Within r²SCAN, an interstitial metal atom, Fe, in a-SiN:H with hydrogen concentration of 20 at.% (charge state +3, averaged over the lowest-energy site in each cell) (remark: this method missed its lab check; the glass is a bond-switching model; the guest binds to a flaw of the glass in some cells) is found to have a distance between Fe and the closest atom of 1.91 angstrom.